Relaxed structures from a DFT study of these cases:
- tetrakis(dimethylamido)hafnium adsorbed on a full inhibitor layer of butanethiol (bound by BuSH → C4H9S* + ½ H2; 6.5 per nm²) on bare NiAl(110)
- the reaction Hf(NMe2)4 → Hf(NMe2)3* + NMe2* (Hf(NMe2)4 = tetrakis(dimethylamido)hafnium) at a full inhibitor layer of butanethiol (bound by BuSH → C4H9S* + ½ H2; 6.5 per nm²) on bare NiAl(110)
- the reaction [C4H9S]* + Hf(NMe2)4 → NMe2* + [C4H9S]Hf(NMe2)3 (Hf(NMe2)4 = tetrakis(dimethylamido)hafnium) at a full inhibitor layer of butanethiol (bound by BuSH → C4H9S* + ½ H2; 6.5 per nm²) on bare NiAl(110)
- the reaction Hf(NMe2)4 → C8H23HfN4* + H* (by C-H scission; Hf(NMe2)4 = tetrakis(dimethylamido)hafnium) at a full inhibitor layer of butanethiol (bound by BuSH → C4H9S* + ½ H2; 6.5 per nm²) on bare NiAl(110)
- tetrakis(dimethylamido)hafnium adsorbed on a full inhibitor layer of butanethiol (bound by BuSH → C4H9S* + ½ H2; 6.5 per nm²), less one molecule per cell, on bare NiAl(110)
- the reaction Hf(NMe2)4 → Hf(NMe2)3* + NMe2* (Hf(NMe2)4 = tetrakis(dimethylamido)hafnium) at a full inhibitor layer of butanethiol (bound by BuSH → C4H9S* + ½ H2; 6.5 per nm²), less one molecule per cell, on bare NiAl(110)
- the reaction [C4H9S]* + Hf(NMe2)4 → NMe2* + [C4H9S]Hf(NMe2)3 (Hf(NMe2)4 = tetrakis(dimethylamido)hafnium) at a full inhibitor layer of butanethiol (bound by BuSH → C4H9S* + ½ H2; 6.5 per nm²), less one molecule per cell, on bare NiAl(110)
- the reaction Hf(NMe2)4 → C8H23HfN4* + H* (by C-H scission; Hf(NMe2)4 = tetrakis(dimethylamido)hafnium) at a full inhibitor layer of butanethiol (bound by BuSH → C4H9S* + ½ H2; 6.5 per nm²), less one molecule per cell, on bare NiAl(110)

They can include metastable forms and reference structures, such as a clean host or a free molecule. Learned potentials proposed many of the starting structures, and made any amorphous part.

A slab (Al32C28H69HfN4Ni32S5, net moment 0.9 μB), relaxed in r2SCAN+rVV10 with the first 32 atoms held:
171
Lattice="11.4299 0 0 -5.7149 8.0822 0 0 0 32.5" pbc="T T F"
Al 1.429 0 6
Al 4.286 0 6
Al 7.144 0 6
Al 10.001 0 6
Ni 0 2.021 6
Ni 2.857 2.021 6
Ni 5.715 2.021 6
Ni 8.572 2.021 6
Al -1.429 4.041 6
Al 1.429 4.041 6
Al 4.286 4.041 6
Al 7.144 4.041 6
Ni -2.857 6.062 6
Ni 0 6.062 6
Ni 2.857 6.062 6
Ni 5.715 6.062 6
Ni 0 0 8.021
Ni 2.857 0 8.021
Ni 5.715 0 8.021
Ni 8.572 0 8.021
Al -1.429 2.021 8.021
Al 1.429 2.021 8.021
Al 4.286 2.021 8.021
Al 7.144 2.021 8.021
Ni -2.857 4.041 8.021
Ni 0 4.041 8.021
Ni 2.858 4.041 8.021
Ni 5.715 4.041 8.021
Al -4.286 6.062 8.021
Al -1.429 6.062 8.021
Al 1.429 6.062 8.021
Al 4.286 6.062 8.021
Ni 0.032 2.032 10.031
Ni 2.843 2.047 10.024
Ni 8.569 1.956 9.988
Al -1.44 4.023 10.023
Al 4.283 4.038 10.045
Al 7.162 4.025 9.987
Ni 5.732 6.032 10.033
Al -4.292 8.071 10.001
Al -1.434 8.064 10.004
Al 4.297 8.08 10.008
Ni 5.689 2.01 10.051
Al 1.452 4.035 10.094
Ni -0.03 6.027 10.08
Ni -2.873 6.071 10.084
Ni 2.878 6.055 10.081
Al 1.415 8.062 10.052
Ni 2.829 0.081 11.886
Ni 8.553 3.98 11.899
Ni -5.692 8.069 11.914
Ni 5.552 0.052 12.001
Al 7.176 2.008 12.039
Al 9.985 1.994 12.039
Ni 5.873 4.041 11.953
Ni -0.098 4.115 12.018
Al 1.381 6.058 12.001
Ni 3.005 8.005 12.025
Al 1.382 1.962 12.122
Al 4.251 2.035 12.056
Al 4.389 6.066 12.074
Al -4.249 6.097 12.229
Al -1.516 6.065 12.206
S 4.184 4.03 13.377
S 1.352 7.79 13.599
S 1.023 3.511 13.834
S -2.863 6.257 14.226
H -0.801 2.14 14.695
H -2.263 3.968 14.702
H 7.451 4.249 14.946
C 0.048 2.667 15.142
C -2.985 4.656 15.143
C 4.555 3.872 15.167
H 5.413 3.201 15.258
H 1.659 6.104 15.306
H 0.037 6.833 15.349
C 1.108 7.048 15.288
H 5.695 5.682 15.443
H 0.905 0.73 15.495
H 3.674 3.374 15.585
H 3.965 5.884 15.638
H -0.345 3.482 15.754
H 1.967 2.053 15.911
C 4.798 5.203 15.851
C 0.924 1.722 15.957
H 8.337 0.173 16.219
H 6.721 0.864 16.277
C 1.563 8.007 16.367
C -2.752 4.868 16.627
H -1.751 5.289 16.791
H -3.459 5.618 17.004
H 9.277 2.852 17.096
H 7.555 3.123 17.208
C 0.511 1.662 17.426
C 8.528 3.578 17.428
C 4.936 5.018 17.361
H -0.542 1.366 17.513
H 5.744 4.309 17.571
H 0.163 3.801 17.746
H 6.111 6.803 17.71
H 4.023 4.551 17.751
C 1.354 7.424 17.763
H 1.092 0.88 17.92
H 1.936 6.499 17.863
H 4.381 7.036 17.933
H 0.301 7.137 17.868
H 1.81 3.255 18.056
C 5.201 6.328 18.084
C 0.756 2.977 18.153
H 8.506 0.612 18.778
H 6.856 1.241 18.784
C 7.453 0.326 18.858
C 8.659 3.821 18.924
H 0.526 2.896 19.218
H -1.822 4.313 19.155
H 5.318 6.175 19.159
H 7.847 4.462 19.285
H 8.616 2.892 19.495
H -2.533 6.862 19.548
S 3.604 1.129 19.597
H 2.582 4.556 19.678
H -0.808 7.188 19.724
H 1.582 7.991 19.856
H -0.509 0.801 20.103
C -1.798 7.46 20.095
H 1.072 0.022 20.247
H 1.37 5.657 20.354
Ni 5.035 2.351 20.522
C 2.367 5.217 20.526
H 3.097 6.041 20.482
C 0.289 0.527 20.813
H 5.052 5.213 21.295
H 6.824 5.357 21.342
H -2.298 5.112 21.377
N 0.808 1.686 21.501
H -1.018 2.762 21.498
N 6.066 3.396 21.502
H 5.566 7.883 21.519
C -1.9 7.212 21.589
Hf 2.683 2.478 21.689
C 5.956 4.813 21.749
H -0.614 5.484 21.66
N 2.439 4.495 21.777
H 8.132 3.259 21.905
H -2.903 7.494 21.939
H 7.237 1.737 22.042
C -1.632 5.757 21.958
H -1.197 7.869 22.116
C -0.258 2.379 22.199
C 7.179 2.813 22.221
H 0.132 3.232 22.761
H 5.928 5.036 22.829
H -0.775 1.716 22.912
C 2.283 5.369 22.914
H 1.324 5.913 22.883
H 3.08 6.13 22.951
H 7.091 2.979 23.307
C -1.833 5.494 23.443
N 3.032 1.937 23.602
H 4.686 3.232 23.662
H -1.656 4.448 23.696
H -2.855 5.74 23.744
H 2.315 4.799 23.844
H 1.455 0.594 23.9
H -1.155 6.106 24.046
C 4.172 2.506 24.296
C 2.317 0.997 24.435
H 4.905 1.734 24.576
H 2.96 0.155 24.734
H 3.862 3.017 25.22
H 1.959 1.473 25.36
